First-principles data

Crystal & Symmetry & Functional & Real part ε$_1$ of the complex permittivity for 633 nm light & Imaginary part of the dielectric constant at a wavelength of 633 nm \\
\hline
Au2Zn & P63/mmc & DFT-r2SCAN & -18 & 11 \\
Sr2LaMn2O7 & I4/mmm & r2SCAN+U & 3.4 & 1.5 \\
Ga$_3$CuY$_3$Si$_2$ & P$\bar{6}$2m, no. 189 & DFT-r2SCAN & 1.8 & 23 \\
Ni$_3$SrB & Imma, no. 74 & DFT-r2SCAN & -5.7 & 20 \\